Calculated properties

According to r2SCAN with spin–orbit coupling, C₁₀H₁₂F₈ [P2₁/c, no. 14] has a spin-orbit-induced spin splitting in the valence band of 0.00 meV, a valence-band spin-splitting coefficient α of 0.00 eV Å, a spin-orbit-induced spin splitting in the conduction band of 0.00 meV and a conduction-band spin-splitting coefficient α of 0.00 eV Å.

At the r2SCAN with spin–orbit coupling level, C₁₀H₂₀CdN₁₀O₁₀ [P1̄, no. 2] shows a spin-orbit-induced spin splitting in the valence band of 0.00 meV, a valence-band spin-splitting coefficient α of 0.00 eV Å, a spin-orbit-induced spin splitting in the conduction band of 0.00 meV and a conduction-band spin-splitting coefficient α of 0.00 eV Å.

According to r2SCAN with spin–orbit coupling, Mg₄SnSe₆ [Cc, no. 9] has a spin-orbit-induced spin splitting in the valence band of 15 meV, a valence-band spin-splitting coefficient α of 0.37 eV Å, a spin-orbit-induced spin splitting in the conduction band of 0.00 meV and a conduction-band spin-splitting coefficient α of 0.09 eV Å.

At the r2SCAN with spin–orbit coupling level, C₂H₉N₂O₅PTi [P2₁/c, no. 14] shows a spin-orbit-induced spin splitting in the valence band of 0.00 meV, a valence-band spin-splitting coefficient α of 0.00 eV Å, a spin-orbit-induced spin splitting in the conduction band of 0.00 meV and a conduction-band spin-splitting coefficient α of 0.00 eV Å.

According to r2SCAN with spin–orbit coupling, ordered RbMg₀.₅Hg₀.₅F₃ [Fm3̄m, no. 225] has a spin-orbit-induced spin splitting in the valence band of 0.00 meV, a valence-band spin-splitting coefficient α of 0.00 eV Å, a spin-orbit-induced spin splitting in the conduction band of 0.00 meV and a conduction-band spin-splitting coefficient α of 0.00 eV Å.

At the r2SCAN with spin–orbit coupling level, Ba₃Ga₂As₄ [C2/c, no. 15] shows a spin-orbit-induced spin splitting in the valence band of 0.00 meV, a valence-band spin-splitting coefficient α of 0.00 eV Å, a spin-orbit-induced spin splitting in the conduction band of 0.00 meV and a conduction-band spin-splitting coefficient α of 0.00 eV Å.

According to r2SCAN with spin–orbit coupling, Rb₂NaYBr₆ [P2₁/c, no. 14] has a spin-orbit-induced spin splitting in the valence band of 0.00 meV, a valence-band spin-splitting coefficient α of 0.00 eV Å, a spin-orbit-induced spin splitting in the conduction band of 0.00 meV and a conduction-band spin-splitting coefficient α of 0.00 eV Å.

According to r2SCAN with spin–orbit coupling, SrSnS₂ [P2₁/c, no. 14] has a spin-orbit-induced spin splitting in the valence band of 0.00 meV, a valence-band spin-splitting coefficient α of 0.00 eV Å, a spin-orbit-induced spin splitting in the conduction band of 0.00 meV and a conduction-band spin-splitting coefficient α of 0.00 eV Å.